Relaxed structures from a DFT study of F substituting for O at the (100) twin boundary in monoclinic HfO2

They can include metastable forms and reference structures, such as a clean host or a free molecule. Learned potentials proposed many of the starting structures, and made any amorphous part.

A periodic cell (FHf80O159, charge +1), relaxed in r2SCAN:
240
Lattice="-3.3708 10.3634 -10.4455 3.3708 10.3634 10.4455 14.469 0 5.2227" pbc="T T T"
Hf -2.494 10.561 -8.904
O -0.77 9.487 -8.64
O -1.752 11.18 -6.993
O 3.351 11.199 -7.01
Hf -0.013 10.113 -6.734
Hf 5.073 10.116 -6.74
Hf 2.188 12.715 -6.303
O -1.201 8.609 -6.03
O 3.908 8.603 -6.033
O -1.212 13.797 -6.014
O 0.611 6.412 -5.326
O 0.614 11.598 -5.324
O 5.712 11.591 -5.332
O 1.109 9.084 -5.104
O 6.216 9.08 -5.104
O 1.108 14.266 -5.099
O 2.918 6.887 -4.398
O 2.921 12.077 -4.399
O 8.014 12.053 -4.433
Hf -0.469 7.964 -4.131
Hf 4.643 7.96 -4.129
Hf 4.647 13.148 -4.128
Hf -0.439 13.154 -4.108
Hf 1.746 5.373 -3.689
Hf 6.844 10.541 -3.692
Hf 1.754 10.559 -3.692
Hf 1.756 15.743 -3.687
O 3.48 9.484 -3.423
O 8.595 9.5 -3.422
O 3.483 14.664 -3.416
O 0.174 6.497 -2.718
O 5.289 6.495 -2.715
O 0.179 11.676 -2.709
O 5.291 11.678 -2.717
O 10.425 11.768 -2.692
O 0.179 16.854 -2.715
O 0.665 3.828 -2.468
O 0.675 9.013 -2.498
O 5.789 9.008 -2.494
O 10.891 9.031 -2.484
O 0.677 14.188 -2.49
O 5.799 14.188 -2.492
O 2.485 6.025 -1.788
O 7.601 6.022 -1.79
O 2.49 11.205 -1.79
O 7.604 11.215 -1.799
O 2.492 16.387 -1.788
Hf 4.211 4.944 -1.517
Hf 4.214 10.132 -1.517
Hf 9.313 10.125 -1.51
Hf 4.214 15.306 -1.513
Hf 1.313 2.353 -1.071
Hf 6.428 7.53 -1.084
Hf 11.538 7.536 -1.078
Hf 1.323 7.555 -1.106
Hf 1.318 12.714 -1.073
Hf 6.424 12.714 -1.076
Hf 1.312 17.898 -1.077
Hf 11.586 12.647 -0.987
O 3.027 3.439 -0.797
O 3.051 8.621 -0.811
O 8.152 8.618 -0.808
O 3.044 13.794 -0.805
O 8.151 13.796 -0.797
O 4.856 6.419 -0.106
O 9.964 6.414 -0.102
O 4.859 11.6 -0.102
O 9.974 11.578 -0.076
O 4.848 16.782 -0.103
O 5.343 3.905 0.12
O 0.24 9.086 0.118
O 5.361 9.093 0.119
O 10.46 9.076 0.128
O 0.237 14.268 0.12
O 5.352 14.27 0.121
O 10.465 14.266 0.093
O 0.235 19.454 0.124
O 0.205 3.91 0.177
O 2.044 1.711 0.831
O 2.077 6.911 0.801
O 7.162 6.891 0.82
O 12.275 6.889 0.821
O 12.298 12.04 0.841
O 2.054 12.069 0.826
O 7.171 12.07 0.824
O 2.046 17.255 0.826
O 7.159 17.256 0.828
Hf 3.776 2.784 1.097
Hf 8.883 2.787 1.086
Hf 3.807 7.987 1.095
Hf 8.887 7.962 1.099
Hf 8.891 13.147 1.104
Hf 3.777 13.151 1.101
Hf 3.768 18.33 1.099
Hf 8.884 18.334 1.102
Hf 5.99 5.377 1.529
Hf 11.105 5.375 1.528
Hf 0.937 5.45 1.483
Hf 0.882 10.557 1.532
Hf 5.999 10.563 1.538
Hf 0.876 15.74 1.535
Hf 5.989 15.74 1.536
Hf 11.109 15.733 1.536
Hf 11.092 10.527 1.562
O 2.593 4.295 1.808
O 7.714 4.301 1.802
O 12.834 4.306 1.805
O 2.609 9.478 1.805
O 7.723 9.482 1.809
O 12.826 9.467 1.819
O 12.828 14.646 1.812
O 2.602 14.663 1.806
O 7.72 14.664 1.802
O 4.415 1.314 2.511
O 9.523 1.31 2.501
O 4.417 6.497 2.506
O 9.533 6.495 2.512
O 4.42 11.676 2.511
O 9.531 11.675 2.521
O 4.416 16.857 2.509
O 9.535 16.855 2.506
O 4.907 3.826 2.733
O 10.019 3.823 2.724
O 4.922 9.008 2.731
O 10.028 9.001 2.742
O 4.912 14.188 2.735
O 10.031 14.183 2.725
O 4.913 19.366 2.729
O 10.021 19.368 2.731
O 1.621 6.025 3.412
O 6.728 6.02 3.433
O 11.842 6.018 3.438
O 1.613 11.194 3.437
O 6.729 11.202 3.44
O 11.84 11.194 3.448
O 1.611 16.382 3.438
O 6.728 16.378 3.437
O 11.843 16.381 3.432
Hf 3.344 4.943 3.709
Hf 8.451 4.945 3.703
Hf 13.565 4.95 3.71
Hf 3.341 10.125 3.709
Hf 8.45 10.124 3.717
Hf 13.568 10.124 3.714
Hf 3.335 15.304 3.71
Hf 8.454 15.304 3.707
Hf 13.568 15.304 3.713
Hf 10.637 2.338 4.11
Hf 5.557 7.534 4.145
Hf 5.553 12.716 4.148
Hf 5.553 17.889 4.142
Hf 10.668 17.894 4.142
Hf 10.669 7.528 4.152
Hf 10.669 12.714 4.151
O 7.288 3.428 4.415
O 12.38 3.416 4.389
O 2.167 8.606 4.415
O 7.284 8.607 4.421
O 12.395 8.606 4.429
O 2.167 13.787 4.417
O 7.281 13.791 4.417
O 12.396 13.79 4.419
O 12.393 18.972 4.414
O 14.199 1.228 5.12
O 3.985 6.412 5.118
O 9.105 6.404 5.128
O 14.233 6.433 5.104
O 3.98 11.594 5.123
O 9.096 11.592 5.127
O 14.213 11.597 5.122
O 9.096 16.775 5.118
O 14.207 16.781 5.12
O 9.607 3.897 5.345
O 4.476 9.082 5.343
O 9.592 14.265 5.341
O 9.594 9.077 5.351
O 4.473 14.263 5.353
O 6.295 6.888 6.046
O 6.291 12.07 6.049
O 11.403 17.26 6.048
O 11.42 6.864 6.056
O 11.406 12.071 6.053
Hf 13.071 2.734 6.246
Hf 2.907 7.963 6.318
Hf 8.017 7.969 6.324
Hf 13.133 7.965 6.319
Hf 2.898 13.147 6.324
Hf 8.016 13.149 6.32
Hf 13.133 13.148 6.321
Hf 13.13 18.335 6.317
Hf 10.237 5.362 6.751
Hf 5.115 10.56 6.755
Hf 10.233 10.558 6.759
Hf 10.235 15.739 6.753
O 6.841 9.481 7.03
O 11.957 9.472 7.029
O 6.841 14.659 7.032
O 11.962 14.667 7.024
O 12.034 4.285 7.07
O 13.786 6.448 7.725
O 8.682 6.49 7.726
O 3.543 11.678 7.734
O 8.659 11.678 7.734
O 13.775 11.669 7.731
O 13.775 16.87 7.732
O 14.266 8.985 7.95
F 14.369 3.858 8.011
O 4.038 9.004 7.954
O 9.147 9.009 7.959
O 9.154 14.19 7.954
O 14.267 14.186 7.954
O 10.953 6.012 8.683
O 5.85 11.209 8.661
O 10.968 11.196 8.662
Hf 7.573 10.13 8.93
Hf 12.694 10.12 8.929
Hf 12.697 15.306 8.928
Hf 12.627 4.991 8.972
Hf 14.916 7.532 9.369
Hf 9.777 7.556 9.379
Hf 9.795 12.715 9.364
Hf 14.91 12.713 9.366
O 6.407 8.613 9.641
O 11.52 8.603 9.637
O 11.521 13.793 9.634
O 13.33 6.425 10.347
O 8.217 11.6 10.344
O 13.335 11.594 10.34
O 8.717 9.087 10.565
O 13.832 9.081 10.563
O 13.833 14.267 10.563
O 15.653 6.873 11.259
O 10.528 12.075 11.268
O 15.644 12.071 11.27
Hf 9.359 10.562 11.976
Hf 14.473 10.554 11.971
O 11.083 9.484 12.247
O 16.197 9.472 12.246
O 15.206 11.198 13.873
Hf 16.933 10.117 14.145

A periodic cell (FHf80O159, charge +1), relaxed in r2SCAN:
240
Lattice="-3.3708 10.3634 -10.4455 3.3708 10.3634 10.4455 14.469 0 5.2227" pbc="T T T"
Hf -2.51 10.532 -8.99
O -0.762 9.517 -8.6
F -1.697 11.232 -6.974
O 3.36 11.216 -7.015
Hf 0.106 10.083 -6.724
Hf 5.096 10.146 -6.743
Hf 2.201 12.74 -6.308
O -1.197 13.774 -6.069
O 3.933 8.624 -6.034
O -1.192 8.687 -6.022
O 0.627 6.439 -5.33
O 0.624 11.594 -5.337
O 5.743 11.618 -5.33
O 1.147 9.092 -5.111
O 6.239 9.107 -5.107
O 1.1 14.277 -5.115
O 2.945 6.898 -4.401
O 2.93 12.097 -4.404
O 8.061 12.088 -4.405
Hf -0.452 7.99 -4.125
Hf 4.668 7.987 -4.128
Hf -0.455 13.157 -4.137
Hf 4.66 13.171 -4.132
Hf 1.759 5.392 -3.689
Hf 1.774 10.58 -3.683
Hf 6.879 10.581 -3.697
Hf 1.757 15.756 -3.703
O 3.494 9.5 -3.421
O 8.623 9.515 -3.425
O 3.483 14.682 -3.428
O 0.187 6.518 -2.718
O 5.3 6.516 -2.715
O 0.189 11.698 -2.726
O 5.309 11.697 -2.721
O 10.523 11.707 -2.693
O 0.184 16.872 -2.729
O 0.68 3.844 -2.489
O 0.685 9.029 -2.501
O 5.807 9.03 -2.496
O 10.939 9.052 -2.498
O 0.679 14.206 -2.502
O 5.794 14.211 -2.499
O 2.493 6.037 -1.785
O 7.614 6.047 -1.795
O 2.501 11.224 -1.793
O 7.63 11.238 -1.8
O 2.495 16.405 -1.801
Hf 4.219 4.962 -1.516
Hf 4.229 10.144 -1.517
Hf 9.337 10.144 -1.517
Hf 4.222 15.328 -1.524
Hf 1.319 2.376 -1.08
Hf 1.325 7.557 -1.082
Hf 6.438 7.553 -1.084
Hf 11.561 7.562 -1.084
Hf 1.325 12.739 -1.084
Hf 6.437 12.74 -1.088
Hf 1.324 17.908 -1.101
Hf 11.475 12.838 -1.036
O 3.044 3.441 -0.803
O 3.052 8.632 -0.814
O 8.169 8.637 -0.816
O 3.05 13.817 -0.813
O 8.168 13.819 -0.808
O 4.866 6.438 -0.108
O 9.989 6.446 -0.113
O 4.867 11.621 -0.112
O 9.968 11.627 -0.107
O 4.853 16.807 -0.109
O 0.244 3.921 0.125
O 5.354 3.926 0.115
O 0.245 9.109 0.112
O 5.361 9.108 0.113
O 10.476 9.115 0.112
O 0.246 14.292 0.111
O 5.361 14.292 0.11
O 10.479 14.281 0.112
O 0.245 19.468 0.099
O 2.057 6.919 0.824
O 7.177 6.912 0.816
O 12.3 6.914 0.808
O 2.06 12.098 0.818
O 7.168 12.094 0.819
O 12.297 12.063 0.773
O 2.054 17.282 0.812
O 7.168 17.275 0.817
O 2.045 1.718 0.858
Hf 3.781 2.803 1.093
Hf 8.905 2.814 1.089
Hf 3.786 7.99 1.091
Hf 8.9 7.99 1.091
Hf 3.785 13.172 1.09
Hf 8.876 13.165 1.105
Hf 3.774 18.35 1.087
Hf 0.887 5.408 1.525
Hf 6.002 5.398 1.524
Hf 11.119 5.402 1.524
Hf 0.888 10.582 1.526
Hf 5.997 10.576 1.529
Hf 11.114 10.576 1.533
Hf 0.888 15.762 1.526
Hf 5.997 15.76 1.522
Hf 11.118 15.773 1.537
O 2.611 4.325 1.792
O 7.728 4.322 1.798
O 12.842 4.323 1.802
O 2.615 9.507 1.795
O 7.727 9.503 1.798
O 12.837 9.494 1.81
O 2.614 14.69 1.798
O 7.725 14.685 1.8
O 12.833 14.666 1.787
O 4.418 1.316 2.509
O 9.537 1.338 2.503
O 4.423 6.509 2.502
O 9.543 6.518 2.5
O 4.427 11.698 2.502
O 9.541 11.697 2.504
O 4.433 16.882 2.502
O 9.541 16.881 2.506
O 4.919 3.835 2.722
O 10.041 3.849 2.725
O 4.922 9.024 2.723
O 10.036 9.03 2.726
O 4.922 14.21 2.726
O 10.036 14.208 2.722
O 4.947 19.374 2.734
O 10.035 19.392 2.725
O 1.615 6.029 3.436
O 6.735 6.039 3.427
O 11.854 6.048 3.426
O 1.623 11.225 3.429
O 6.737 11.224 3.429
O 11.86 11.237 3.418
O 1.637 16.426 3.423
O 6.746 16.39 3.428
O 11.854 16.405 3.424
Hf 3.347 4.963 3.692
Hf 8.463 4.966 3.697
Hf 13.575 4.968 3.703
Hf 3.348 10.147 3.7
Hf 8.46 10.145 3.704
Hf 13.578 10.147 3.703
Hf 3.352 15.328 3.702
Hf 8.472 15.32 3.706
Hf 13.58 15.322 3.697
Hf 10.68 2.377 4.136
Hf 5.563 7.553 4.136
Hf 10.678 7.558 4.139
Hf 5.564 12.736 4.139
Hf 10.679 12.737 4.141
Hf 5.596 17.884 4.147
Hf 10.675 17.92 4.135
O 7.292 3.448 4.408
O 12.41 3.45 4.418
O 2.178 8.625 4.402
O 7.287 8.633 4.411
O 12.4 8.642 4.414
O 2.176 13.821 4.41
O 7.292 13.812 4.412
O 12.403 13.818 4.411
O 12.406 18.991 4.405
O 14.213 1.242 5.111
O 3.99 6.429 5.109
O 9.103 6.437 5.111
O 14.22 6.437 5.115
O 3.99 11.619 5.113
O 9.106 11.618 5.115
O 14.221 11.622 5.111
O 9.111 16.797 5.116
O 14.219 16.801 5.107
O 9.6 3.925 5.334
O 4.485 9.107 5.334
O 9.596 9.107 5.339
O 4.487 14.29 5.34
O 9.602 14.287 5.338
O 6.296 6.91 6.039
O 11.415 6.911 6.038
O 6.3 12.091 6.042
O 11.417 12.092 6.039
O 11.415 17.278 6.041
Hf 13.143 2.814 6.316
Hf 2.915 7.986 6.306
Hf 8.02 7.992 6.313
Hf 13.138 7.996 6.312
Hf 2.911 13.171 6.312
Hf 8.025 13.168 6.314
Hf 13.142 13.173 6.312
Hf 13.131 18.34 6.307
Hf 10.232 5.404 6.739
Hf 5.125 10.58 6.748
Hf 10.24 10.581 6.75
Hf 10.242 15.757 6.753
O 11.96 4.323 7.017
O 6.848 9.501 7.028
O 11.964 9.503 7.024
O 6.852 14.678 7.031
O 11.972 14.688 7.022
O 8.663 6.519 7.722
O 13.778 6.527 7.727
O 3.553 11.699 7.725
O 8.666 11.7 7.727
O 13.783 11.704 7.724
O 13.789 16.894 7.726
O 4.045 9.021 7.942
O 14.278 9.033 7.947
O 9.166 14.213 7.949
O 14.282 14.218 7.948
O 14.256 3.873 7.955
O 9.158 9.032 7.952
O 10.965 6.051 8.645
O 5.856 11.222 8.662
O 10.976 11.226 8.653
Hf 12.676 4.992 8.916
Hf 12.702 10.148 8.922
Hf 7.588 10.153 8.926
Hf 12.708 15.332 8.925
Hf 9.797 7.565 9.362
Hf 14.917 7.559 9.36
Hf 9.808 12.743 9.358
Hf 14.921 12.739 9.358
O 6.407 8.645 9.646
O 11.528 8.634 9.634
O 11.535 13.819 9.632
O 13.344 6.429 10.342
O 8.234 11.623 10.339
O 13.346 11.62 10.335
O 8.72 9.111 10.567
O 13.838 9.104 10.557
O 13.844 14.295 10.559
O 15.655 6.912 11.263
O 10.546 12.1 11.263
O 15.654 12.097 11.261
Hf 12.265 7.989 11.535
Hf 9.387 10.59 11.96
Hf 14.477 10.583 11.964
O 11.099 9.506 12.242
O 16.206 9.503 12.232
O 15.218 11.225 13.867
Hf 16.933 10.144 14.123

A periodic cell (FHf96O191, charge +1), relaxed in r2SCAN:
288
Lattice="10.3634 5.2949 0 0 10.5898 0 0 0 30.2967" pbc="T T T"
O 1.303 1.299 0.274
O 1.273 3.947 0.274
O 6.456 3.946 0.271
O 1.306 6.596 0.275
O 6.486 6.594 0.27
O 1.275 9.241 0.273
O 6.454 9.243 0.276
O 6.485 11.888 0.279
Hf 2.793 2.649 1.125
Hf 4.964 5.296 1.113
Hf 10.142 5.291 1.115
Hf 2.797 7.948 1.128
Hf 7.974 7.945 1.112
Hf 4.961 10.594 1.13
Hf 10.145 10.597 1.119
Hf 7.979 13.24 1.124
O 3.459 4.372 2.182
O 4.297 7.009 2.184
O 9.47 7.008 2.176
O 3.469 9.661 2.206
O 8.644 9.663 2.185
O 4.283 12.301 2.207
O 9.478 12.311 2.189
O 8.644 14.953 2.19
O 1.713 2.615 2.883
O 6.04 5.247 2.872
O 0.854 5.263 2.877
O 1.722 7.91 2.887
O 6.907 7.902 2.876
O 0.86 10.549 2.87
O 6.03 10.548 2.898
O 6.898 13.191 2.882
Hf 0.187 1.708 3.889
Hf 2.372 4.381 3.897
Hf 7.55 4.356 3.917
Hf 0.206 7.014 3.917
Hf 5.397 6.992 3.9
Hf 2.365 9.659 3.922
Hf 7.562 9.656 3.904
Hf 5.392 12.306 3.921
O 3.913 3.006 4.782
O 3.838 5.65 4.793
O 9.018 5.643 4.792
O 3.938 8.292 4.789
O 9.108 8.297 4.793
O 9.008 10.947 4.799
O 9.099 13.585 4.804
O 3.834 10.951 4.907
O 1.259 3.141 5.319
O 1.324 5.794 5.311
O 6.512 5.785 5.309
O 1.257 8.446 5.315
O 6.441 8.423 5.308
O 1.302 11.093 5.295
O 6.487 11.077 5.341
O 6.426 13.725 5.316
Hf 2.703 1.843 6.114
Hf 5.011 9.655 6.144
Hf 4.965 4.435 6.18
Hf 2.799 7.08 6.177
Hf 7.995 7.064 6.179
Hf 10.132 9.737 6.186
Hf 7.974 12.37 6.19
Hf 10.137 15.01 6.185
O 3.481 3.491 7.224
O 4.304 6.181 7.225
O 9.5 6.179 7.224
O 8.632 8.826 7.22
O 3.467 8.863 7.216
O 9.48 11.467 7.235
O 8.629 14.113 7.231
F 4.306 11.508 7.279
O 1.759 1.74 7.913
O 0.88 4.411 7.913
O 6.055 4.431 7.92
O 1.725 7.072 7.918
O 6.892 7.082 7.912
O 0.862 9.706 7.923
O 6.033 9.755 7.927
O 6.854 12.372 7.927
Hf 0.22 0.865 8.97
Hf 2.386 3.517 8.969
Hf 0.222 6.166 8.974
Hf 5.397 6.169 8.97
Hf 2.38 8.816 8.968
Hf 7.559 8.813 8.964
Hf 7.555 14.117 8.976
Hf 5.461 11.46 9.096
O 3.949 2.152 9.832
O 3.85 4.801 9.833
O 9.037 4.807 9.831
O 3.921 7.452 9.835
O 9.108 7.453 9.827
O 3.869 10.105 9.825
O 9.037 10.097 9.836
O 9.108 12.747 9.835
O 1.265 2.295 10.337
O 1.339 4.942 10.349
O 6.437 7.598 10.348
O 1.349 10.238 10.349
O 6.521 4.945 10.352
O 1.258 7.591 10.352
O 6.539 10.243 10.377
O 6.455 12.882 10.383
Hf 4.966 3.594 11.244
Hf 2.804 6.229 11.232
Hf 7.994 6.234 11.233
Hf 4.959 8.863 11.244
Hf 10.155 8.873 11.229
Hf 2.81 11.525 11.237
Hf 10.155 14.176 11.231
Hf 8.028 11.528 11.259
O 3.456 2.689 12.266
O 4.32 5.337 12.271
O 9.505 5.338 12.267
O 3.455 7.981 12.273
O 8.641 7.985 12.267
O 4.328 10.632 12.262
O 9.519 10.623 12.276
O 8.655 13.275 12.281
O 1.719 0.926 12.959
O 0.885 3.571 12.96
O 6.067 3.578 12.963
O 1.717 6.222 12.963
O 6.898 6.224 12.958
O 0.885 8.873 12.959
O 6.06 8.867 12.962
O 6.907 11.516 12.967
Hf 2.382 2.644 14.026
Hf 0.224 5.287 14.034
Hf 5.4 5.294 14.028
Hf 2.378 7.938 14.029
Hf 7.565 7.939 14.024
Hf 0.216 10.585 14.024
Hf 5.4 10.587 14.025
Hf 7.564 13.235 14.032
O 3.875 3.996 14.876
O 3.906 6.644 14.877
O 9.086 6.642 14.876
O 3.874 9.291 14.875
O 9.057 9.289 14.877
O 3.907 11.937 14.874
O 9.089 11.936 14.879
O 9.056 14.586 14.877
O 1.314 1.345 15.414
O 1.285 3.991 15.418
O 6.464 3.995 15.419
O 1.316 6.64 15.42
O 6.497 6.642 15.416
O 1.282 9.287 15.416
O 6.465 9.29 15.414
O 6.497 11.938 15.418
Hf 4.971 2.643 16.287
Hf 2.81 5.29 16.289
Hf 7.989 5.291 16.288
Hf 4.971 7.939 16.286
Hf 10.152 7.936 16.287
Hf 2.807 10.585 16.286
Hf 7.99 10.585 16.287
Hf 10.152 13.232 16.288
O 3.466 3.571 17.334
O 4.313 6.219 17.333
O 9.494 6.218 17.333
O 3.465 8.866 17.332
O 8.647 8.865 17.333
O 4.311 11.514 17.332
O 9.493 11.513 17.334
O 8.646 14.161 17.333
O 0.87 2.684 18.024
O 1.726 5.333 18.025
O 6.907 5.333 18.025
O 0.869 7.98 18.026
O 6.051 7.98 18.024
O 1.725 10.627 18.024
O 6.907 10.628 18.024
O 6.051 13.275 18.025
Hf 0.218 0.933 19.076
Hf 2.375 3.581 19.076
Hf 0.218 6.228 19.077
Hf 5.4 6.229 19.076
Hf 2.375 8.876 19.075
Hf 7.557 8.876 19.076
Hf 5.4 11.524 19.076
Hf 7.556 14.171 19.076
O 3.848 2.296 19.939
O 3.926 4.944 19.94
O 9.107 4.943 19.94
O 3.848 7.591 19.939
O 9.03 7.59 19.939
O 3.925 10.238 19.939
O 9.107 10.238 19.94
O 9.03 12.885 19.939
O 1.335 2.157 20.462
O 1.256 4.804 20.461
O 6.438 4.804 20.461
O 1.335 7.452 20.462
O 6.517 7.452 20.462
O 1.256 10.099 20.461
O 6.438 10.099 20.461
O 6.517 12.746 20.462
Hf 4.963 3.518 21.33
Hf 2.808 6.165 21.33
Hf 7.99 6.165 21.33
Hf 4.963 8.813 21.33
Hf 10.145 8.813 21.33
Hf 2.808 11.46 21.33
Hf 7.99 11.46 21.33
Hf 10.145 14.108 21.33
O 3.451 4.41 22.37
O 8.633 4.41 22.37
O 4.319 7.058 22.37
O 9.501 7.058 22.37
O 3.451 9.705 22.37
O 8.633 9.705 22.37
O 4.319 12.353 22.37
O 9.501 12.353 22.37
O 1.729 0.885 23.077
O 0.859 3.532 23.077
O 6.041 3.532 23.077
O 1.729 6.18 23.077
O 6.911 6.18 23.077
O 0.859 8.827 23.077
O 6.041 8.827 23.077
O 6.91 11.475 23.077
Hf 0.216 1.777 24.115
Hf 2.371 4.424 24.114
Hf 7.553 4.424 24.114
Hf 0.215 7.072 24.114
Hf 5.397 7.072 24.114
Hf 2.371 9.719 24.114
Hf 7.552 9.72 24.114
Hf 5.397 12.367 24.115
O 3.843 3.137 24.986
O 3.924 5.785 24.986
O 9.106 5.785 24.985
O 3.843 8.432 24.985
O 9.025 8.433 24.985
O 3.924 11.08 24.987
O 9.105 11.081 24.986
O 9.025 13.727 24.985
O 1.331 2.999 25.508
O 1.254 5.646 25.507
O 6.436 5.646 25.507
O 1.331 8.294 25.508
O 6.512 8.294 25.508
O 1.254 10.941 25.508
O 6.436 10.941 25.508
O 6.512 13.589 25.508
Hf 2.804 1.713 26.369
Hf 4.961 4.36 26.368
Hf 2.804 7.008 26.368
Hf 7.985 7.008 26.368
Hf 4.961 9.656 26.368
Hf 10.143 9.656 26.368
Hf 7.986 12.303 26.369
Hf 10.143 14.95 26.368
O 4.31 2.609 27.422
O 3.454 5.256 27.422
O 8.635 5.255 27.419
O 4.307 7.906 27.423
O 9.492 7.904 27.421
O 3.456 10.552 27.424
O 8.635 10.551 27.422
O 9.492 13.199 27.421
O 1.716 1.724 28.115
O 0.866 4.372 28.114
O 6.047 4.37 28.114
O 1.714 7.018 28.113
O 6.895 7.019 28.113
O 0.867 9.667 28.114
O 6.047 9.667 28.115
O 6.897 12.314 28.116
Hf 0.208 2.652 29.157
Hf 2.372 5.299 29.157
Hf 7.554 5.298 29.153
Hf 0.209 7.946 29.156
Hf 5.388 7.948 29.157
Hf 2.373 10.595 29.158
Hf 7.553 10.595 29.157
Hf 5.389 13.241 29.158
O 3.864 3.946 30.03
O 3.896 6.597 30.027
O 9.077 6.594 30.023
O 3.865 9.246 30.04
O 9.045 9.243 30.028
O 3.896 11.891 30.039
O 9.078 11.891 30.03
O 9.046 14.536 30.029
